When the Ta-Ga compound TaGa (P4/mmm, no. 123) is calculated with r²SCAN, the average DOS within approximately ±0.2 eV of the Fermi level is 0.395 states/eV per atom and the average band velocity magnitude at E_F is 6.670 10⁵ m/s.